Computed values

[r2SCAN+SOC] CdZn3SeTe3 (Amm2): hole mass (harmonic mean over directions) = 0.210 m_e
[PBEsol] GeSi7C2 (R3m): elastic constant C33 = 271.9 GPa, elastic constant C44 = 53.67 GPa, Poisson's ratio (Hill average) = 0.270, Vickers hardness (empirical estimate) = 8.670 GPa, longitudinal speed of sound in a polycrystal = 7.783 km/s, transverse speed of sound in a polycrystal = 4.370 km/s
[HSE06] NiAu4In (P4/mmm): volume = 17.0 Å³/atom
[SCAN] NbSi3CGe3 (Pmm2): density of states within about 0.2 eV of the Fermi level = 0.410 states/eV per atom
[PBEsol] Rb2SnCd2Te4 (C2/m) (remark: without LO-TO splitting): highest zone-center phonon frequency = 161 cm-1
[PBEsol+SOC] TiV3C2 (P3m1): density of states within about 0.2 eV of the Fermi level = 0.829 states/eV per atom
[PBEsol] TaTi3Ge2 (I4mm): volume = 15.8 Å³/atom
[PBEsol] ZnPbPAs (R3m) (remark: metallic, and in good metals electrons carry most of the heat; the lattice part leaves out scattering by electrons, so may be too high): lowest optical phonon at the zone centre (negative if imaginary) = 41.51 cm⁻¹, mean lattice thermal conductivity at 300 K = 12.43 W/(m K), lattice thermal conductivity across the c axis at 300 K = 14.88 W/(m K), lattice thermal conductivity along the c axis at 300 K = 7.518 W/(m K), mean lattice thermal conductivity at 300 K with a single isotope of each element = 12.77 W/(m K)
[HISS] arsenopyrite-type iridium pernitride, biaxially strained by +2.4% in the (010) plane: volume = 9.2 Å³/atom
[PBEsol] HgZn4Te5 (I-4m2), at 2 GPa: volume = 28.1 Å³/atom
[MS-PBEl] La2AsBi (R-3m): formation energy = -1.36 eV/atom
[LAK] MgPb2S2Se (Immm): formation energy = -0.94 eV/atom